RPBE//rev-vdW-DF2 gives MoO(CH3)Cl2* dissociation into MoOCl2* and CH3* on Mo(110) (remark: a bond is so stretched that an adsorbate may be little more than its pieces; the barrier may be far too high, as the path may not begin at the reactant's lowest pose; further bonds break past the saddle) an energy barrier for the surface reaction from the adsorbed initial state of 0.64 eV.
optB88-vdW//rev-vdW-DF2 predicts that the reaction Ru(CH2CHCHCH)(PhEt)* → Ru(PhEt)* + CH2CHCHCH* on Ru(0001) (PhEt: ethylbenzene) (remark: the same calculation in rev-vdW-DF2 missed its lab check) has an energy barrier for the surface reaction from the adsorbed initial state of 0.16 eV.